Crystal; System; Functional; Remark; Shortest distance from the molecule's O to the surface's Al [Å]; Shortest distance from the molecule's H to the surface's O [Å]; Elongation of the molecule's most stretched O-H bond on adsorption [%]; Net Bader charge of the adsorbed molecule [e]
a-Al2O3 slab with 7.2 surface OH per nm²; butanoic acid adsorbed, supercell area of 1.11 nm²; r2SCAN+rVV10; "one patch of a glass that a learned potential made; the slab has a lower form"; 1.89; 1.48; 9; -0.08